{"compound": "LaY3Se6", "space_group": "No. 43", "method": "HSE06", "mean nearest-neighbour (NN) distance of yttrium for a coordination number of 6 [Å]": 2.879}
{"compound": "Li2YScI8", "space_group": "C2/m", "method": "HSE06+D3", "mean nearest-neighbour (NN) distance of yttrium for a coordination number of 6 [Å]": 3.016, "mean nearest-neighbour (NN) distance of scandium for a coordination number of 6 [Å]": 2.899}
{"compound": "YIn2Cu3O6", "space_group": "C2/m", "method": "r2SCAN", "mean nearest-neighbour (NN) distance of yttrium for a coordination number of 6 [Å]": 2.278, "mean nearest-neighbour (NN) distance of indium for a coordination number of 6 [Å]": 2.190}
{"compound": "La3YIn4S12", "space_group": "No. 6", "method": "r2SCAN", "mean nearest-neighbour (NN) distance of yttrium for a coordination number of 6 [Å]": 2.832, "mean nearest-neighbour (NN) distance of lanthanum for a coordination number of 6 [Å]": 2.952}
{"compound": "Y2InCu3O6", "space_group": "No. 12", "method": "r2SCAN", "mean nearest-neighbour (NN) distance of yttrium for a coordination number of 6 [Å]": 2.281, "mean nearest-neighbour (NN) distance of indium for a coordination number of 6 [Å]": 2.198}
{"compound": "YLu3B4", "space_group": "No. 8", "method": "r2SCAN", "mean nearest-neighbour (NN) distance of yttrium for a coordination number of 6 [Å]": 2.676, "mean nearest-neighbour (NN) distance of lutetium for a coordination number of 6 [Å]": 2.615}